* In8PN3As4 [R3m]: PBE (remark: doubtful: it includes the strain energy of another functional's geometry) mixing enthalpy with respect to R3m In2PAs and R3m In2NAs 16.22 meV per atom